Computed values

[optB88-vdW] AlGa2Ta (I4/mmm, no. 139), (100) surface plane, d_slab = 15.2 Å: density of states within about 0.2 eV of the Fermi energy = 0.371 states/eV per atom
[SCAN+rVV10] GaAlCuLiSe4 (I-4, no. 82) (remark: doubtful): directionally averaged hole effective mass (harmonic mean) = 0.575 mₑ
[HISS] ZrAg2Sr2S5 (C2/m, no. 12), (010) surface plane, d_slab = 5.8 Å (remark: doubtful: it includes the strain energy of another functional's geometry): E_surf = 0.84 J m⁻²
[HSE06 hybrid DFT] SnNi6Y12 (Im-3, no. 204), substitutional Pd impurity at the Ni site, sublattice concentration 1/12 (remark: doubtful: it includes the strain energy of another functional's geometry): substitutional energy = -1.14 eV
[r2SCAN meta-GGA] B2 RuTi (Pm-3m, no. 221), substitutional W impurity at the Ru site, sublattice concentration 1/16: density of states within about 0.4 eV of the Fermi energy = 0.302 states/eV per atom
[HSE06 hybrid DFT] ZnSrAsF (P4/nmm, no. 129), (100) surface plane, d_slab = 6.1 Å: E_surf = 0.76 J m⁻²
[HSE06 hybrid DFT] Ca2In2Bi3 (C2/m), (100) surface, 8.1 Å film: density of states within about 0.2 eV of the Fermi energy = 0.608 states/eV per atom
[HISS] BiInSe3 (Pnma), (100) surface, 14.7 Å film: calculated direct gap Eg,dir = 1.951 eV